Calculated properties

| Compound | Space group | System | Theory | Isomer shift against NpAl2 (Np) [mm/s] |
|---|---|---|---|---|
| B12KNp | Fm-3m | neptunium-237 Mössbauer spectra | r²SCAN | 35 |
| Ac3K4NpTe8 | R-3m | neptunium-237 Mössbauer spectra | r²SCAN+rVV10 | 27 |
| Na3NpSn2Te6 | C2/m | neptunium-237 Mössbauer spectra | r²SCAN+rVV10 | 3 |
| Cs2Zn3NpF12 | R-3m | 237Np Mössbauer spectrum | r²SCAN | -6 |